Ta3AlC2 (space group P63/mmc, no. 194), He_{i} center; DFT-r2SCAN; binding energy of one added He atom: -3.77 eV; volume that one added He atom takes up: 5.7 Å³; change of the cell's net moment with one He atom added: 0.00 μB
PdRhO2 (space group R-3m), interstitial He; DFT-r2SCAN (remark: in a cell of 16 atoms); binding energy of one added He atom: -1.75 eV; volume that one added He atom takes up: 5.4 Å³
Y4ZrN5 (space group I4/m, no. 87), He_{i} center; DFT (LDA); binding energy of one added He atom: -2.20 eV; volume that one added He atom takes up: 4.1 Å³; change of the cell's net moment with one He atom added: 0.00 μB
Sc5SbTe5 (space group C2/m), interstitial He; r2SCAN+rVV10; binding energy of one added He atom: -0.32 eV; volume that one added He atom takes up: 4.9 Å³; change of the cell's net moment with one He atom added: 0.00 μB
Sc5GaS4 (space group I4/m, no. 87), He_{i} center; DFT-r2SCAN (remark: in a cell of 20 atoms); binding energy of one added He atom: -2.37 eV; volume that one added He atom takes up: 9.6 Å³
Zr2SnC MAX phase (space group P63/mmc), interstitial He; DFT-r2SCAN; binding energy of one added He atom: -2.81 eV; volume that one added He atom takes up: 6.0 Å³; change of the cell's net moment with one He atom added: 0.00 μB
cubic indium nitride, He_{i} center; DFT-r2SCAN; binding energy of one added He atom: -1.54 eV; volume that one added He atom takes up: 4.1 Å³; change of the cell's net moment with one He atom added: 0.00 μB
FeB-type titanium monosilicide, He_{i} center; DFT-r2SCAN; binding energy of one added He atom: -3.85 eV; volume that one added He atom takes up: 7.2 Å³; change of the cell's net moment with one He atom added: 0.00 μB
fluorite-type gadolinium dihydride, He_{i} center; DFT-r2SCAN (remark: in a cell of 18 atoms); binding energy of one added He atom: -1.30 eV; volume that one added He atom takes up: 4.6 Å³
MgRh3 (space group Imm2, no. 44), He_{i} center; DFT-r2SCAN (remark: in a cell of 20 atoms); binding energy of one added He atom: -3.33 eV; volume that one added He atom takes up: 5.6 Å³
MAX-phase Ta2GaC, He_{i} center; DFT-r2SCAN; binding energy of one added He atom: -3.52 eV; volume that one added He atom takes up: 7.5 Å³; change of the cell's net moment with one He atom added: 0.00 μB
spinel CdRh2O4, He_{i} center; DFT-r2SCAN (remark: in a cell of 14 atoms); binding energy of one added He atom: -0.97 eV; volume that one added He atom takes up: 2.0 Å³
Zr3InN (space group Cmcm, no. 63), He_{i} center; DFT-r2SCAN; binding energy of one added He atom: -2.41 eV; volume that one added He atom takes up: 5.8 Å³; change of the cell's net moment with one He atom added: 0.00 μB
MnFeCo6 (space group Amm2), interstitial He; DFT-r2SCAN; binding energy of one added He atom: -4.79 eV; volume that one added He atom takes up: 7.7 Å³; change of the cell's net moment with one He atom added: 0.25 μB
MnFe6Co5 (space group Cmmm, no. 65), He_{i} center; DFT-r2SCAN; binding energy of one added He atom: -4.63 eV; volume that one added He atom takes up: 7.0 Å³; change of the cell's net moment with one He atom added: 0.11 μB
ullmannite-type IrSbSe (space group P213, no. 198), He_{i} center; DFT-r2SCAN (remark: in a cell of 12 atoms); binding energy of one added He atom: -2.07 eV; volume that one added He atom takes up: 6.4 Å³
Y3Pd2Si3 (space group Cmcm, no. 63), He_{i} center; DFT-r2SCAN (remark: in a cell of 32 atoms); binding energy of one added He atom: -1.13 eV; volume that one added He atom takes up: 1.1 Å³
Sc8C4N (space group R-3m, no. 166), He_{i} center; DFT-r2SCAN; binding energy of one added He atom: -1.41 eV; volume that one added He atom takes up: 2.4 Å³; change of the cell's net moment with one He atom added: -1.76 μB
AlTa2O6 (space group P42/mnm, no. 136), He_{i} center; DFT-r2SCAN; binding energy of one added He atom: -2.00 eV; volume that one added He atom takes up: 2.4 Å³; change of the cell's net moment with one He atom added: 0.00 μB
NbNiSi (space group Pnma, no. 62), He_{i} center; DFT-r2SCAN; binding energy of one added He atom: -4.30 eV; volume that one added He atom takes up: 6.4 Å³; change of the cell's net moment with one He atom added: 0.00 μB
NiRu3As6P2 (space group P2/m, no. 10), He_{i} center; DFT-r2SCAN (remark: in a cell of 24 atoms); binding energy of one added He atom: -2.60 eV; volume that one added He atom takes up: 6.8 Å³
HgCd3Te4 (space group I-42m, no. 121), He_{i} center; r2SCAN+rVV10; binding energy of one added He atom: -0.28 eV; volume that one added He atom takes up: 3.2 Å³; change of the cell's net moment with one He atom added: 0.00 μB
CoAl2 (space group Fd-3m), interstitial He; DFT-r2SCAN; binding energy of one added He atom: -2.71 eV; volume that one added He atom takes up: 7.9 Å³; change of the cell's net moment with one He atom added: 0.00 μB
Ag4Zn3Al2 (space group P-1, no. 2), He_{i} center; DFT-r2SCAN (remark: with the framework broken); binding energy of one added He atom: -2.92 eV